Simulation summary

## Al3MnCa3Si2 (P-62m, No. 189)
r2SCAN results
ρλ product along the least favorable axis: 37.2 ×10⁻¹⁶ Ω m²
transport spin polarization Pt: -12 %

## KNa2TlCl4 (P2/m)
r2SCAN+rVV10 shifted to the HSE06 gap results
static index of refraction (electronic only): 1.74
high-frequency dielectric constant ε∞: 3.04
index of refraction at 589 nm: 1.78
long-wavelength Δn: 0.026
Δn(589 nm): 0.028
Abbe number (νd): 29